## amorphous oxide with a metal composition of In:Ga:Zn = 10:1:1, In atom (bonded to 5 O; 3.06 Å from the defect) at an O vacancy (charge +2; the missing O was bonded to 4 In; nearest metals In at 2.3 Å, In at 2.5 Å, In at 2.5 Å, In at 3.1 Å and In at 3.6 Å)
HSE06 on r2SCAN geometries results
remark: such values missed their lab check, which had only other elements; a learned potential made the glass
C_Q(¹¹⁵In): -351 MHz

## amorphous oxide with a metal composition of In:Ga:Zn = 3:1:1, In atom (bonded to 5 O; to 6 O without the defect; 1.99 Å from the defect) at an O vacancy with one H 2.9 Å away (charge -1; as H on metal; the missing O was bonded to 2 In, 1 Ga and 1 Zn; the metals nearest to the vacant site are Ga at 1.4 Å, In at 2.0 Å, In at 2.2 Å, Zn at 2.4 Å and Ga at 3.2 Å)
LAK on r2SCAN geometries results
remark: such values missed their lab check, which had only other elements; a learned potential made the glass; the structure isn't a minimum in HSE06; it may ionize in a larger cell; metals trap two of the electrons, and in HSE06 such forms are almost never as stable as charge +1
C_Q(¹¹⁵In): 217 MHz